- Cl6Fr2NaTl in Fm-3m, neutral Tl-on-Na antisite defect, 40-atom supercell, referenced to the pure elements: DFT (r2SCAN) defect formation enthalpy ΔHf 2.02 eV
- CsF3Pb in R3c, neutral missing F atom, 30-atom supercell, referenced to the pure elements: DFT (r2SCAN) defect formation enthalpy ΔHf 5.21 eV
- EuRhSi3 in I4mm, neutral missing Si atom (5-fold site), 25-atom supercell, referenced to the pure elements: MACE-MPA-0 (machine-learned potential) defect formation enthalpy ΔHf 1.89 eV
- GaIn6Sb7 in P1, neutral missing Sb atom (site 1 of 7), 28-atom supercell, referenced to the pure elements: TM (remark: doubtful: it includes the strain energy of another functional's geometry) defect formation enthalpy ΔHf 2.31 eV